At the HSE06 on r2SCAN geometries level, an O atom (bonded to 1 In, 1 Ga and 1 Zn at 1.82 to 2.08 Å) in amorphous InGaZnO4 generated with a cooling rate of 3 K/ps (defect-free, quenched sample 8) (remark: such values missed their lab check; a learned potential made the glass) shows a ¹⁷O quadrupolar coupling constant C_Q of 5.77 MHz.

At the HSE06 on r2SCAN geometries level, an O atom (bonded to 3 In and 1 Ga; 2.42 Å from the defect) at interstitial H (charge -1; as H on metal; nearest metals Ga at 1.6 Å, In at 1.9 Å, Ga at 2.7 Å, Zn at 3.1 Å and Ga at 3.2 Å) in amorphous indium gallium zinc oxide with an atomic ratio of In:Ga:Zn = 2:2:1 (remark: such values missed their lab check; a learned potential made the glass; usually not the lowest form at this charge) shows a ¹⁷O quadrupolar coupling constant C_Q of 2.23 MHz.

According to HSE06 on r2SCAN geometries, an O atom (neighbours Ga at 1.86 Å (which has 5 O), Zn at 1.96 Å (4 O), In at 2.08 Å (6 O); 2.16 Å from the defect) at an O vacancy (charge +2; the missing O was bonded to 2 In and 1 Ga; nearest metals In at 2.2 Å, In at 2.5 Å, Ga at 3.0 Å, Ga at 3.1 Å and In at 3.3 Å) in amorphous indium gallium zinc oxide with an atomic ratio of In:Ga:Zn = 3:1:2 (remark: such values missed their lab check; a learned potential made the glass; includes a lasting rearrangement of the glass) has a ¹⁷O quadrupolar coupling constant C_Q of 3.88 MHz and a η_Q of 0.43.

At the r2SCAN level, an O atom (bonded to 1 Ga and 2 Zn at 1.82 to 1.94 Å) in amorphous Ga-Zn oxide (Ga:Zn = 2:1) (defect-free, quenched sample 1) (remark: such values missed their lab check; a learned potential made the glass) shows a ¹⁷O quadrupolar coupling constant C_Q of 4.46 MHz and a η_Q of 0.51.